DFT results

[SevenNet-0 (machine-learned potential)] CoPdSi2 (space group P21): lowest optical phonon at the zone centre (negative if imaginary) = 93.21 cm⁻¹
[SevenNet-l3i5 (machine-learned potential)] MnReGe2 (space group No. 4): lowest optical phonon at the zone centre (negative if imaginary) = 65.85 cm⁻¹
[PBE] HfTa2Mo2C5 (space group C2/m): lowest optical phonon at the zone centre (negative if imaginary) = 83.75 cm⁻¹
[MACE-MPA-0 (machine-learned potential)] Pt2GeSi (space group No. 31): lowest optical phonon at the zone centre (negative if imaginary) = 25.15 cm⁻¹
[PET-OMat-S (machine-learned potential)] Pd2Ni3 (space group No. 12): lowest optical phonon at the zone centre (negative if imaginary) = 104.5 cm⁻¹
[PET-OMat-S (machine-learned potential)] Li2AuP (space group No. 194): lowest optical phonon at the zone centre (negative if imaginary) = -62.66 cm⁻¹
[PET-OMat-S+D3(BJ) (machine-learned potential)] GaAl2As2Sb (space group P3m1): lowest optical phonon at the zone centre (negative if imaginary) = 46.64 cm⁻¹
[PBEsol] MnFeB2 (space group Pmn21): lowest optical phonon at the zone centre (negative if imaginary) = 231.9 cm⁻¹